With PBEsol+DMFT, we obtain for Al5Co2Ni2Ru (P4mm, No. 99) a largest long-lived d-shell local moment in the paramagnetic state of 0.272 μ_B, an instantaneous d-shell moment (maximum over sites) of 1.354 μ_B and a quasiparticle mass enhancement of 1.379.
With PBEsol+DMFT, we obtain for B2Fe2Gd (101) (I4/mmm, No. 139) (10.0 Å thick film) a largest long-lived d-shell local moment in the paramagnetic state of 0.468 μ_B, an instantaneous d-shell moment (maximum over sites) of 1.790 μ_B and a quasiparticle mass enhancement of 1.503.
Calculations on Sr2Fe2OSe2F2 (I4/mmm) with PBEsol+DMFT yield a largest long-lived d-shell local moment in the paramagnetic state of 3.785 μ_B and an instantaneous d-shell moment (maximum over sites) of 3.816 μ_B.
With PBEsol+DMFT, we obtain for AsFe3 (111) (Pm-3m, No. 221) (6.2 Å thick film) a largest long-lived d-shell local moment in the paramagnetic state of 1.973 μ_B, an instantaneous d-shell moment (maximum over sites) of 2.436 μ_B and a quasiparticle mass enhancement of 4.948.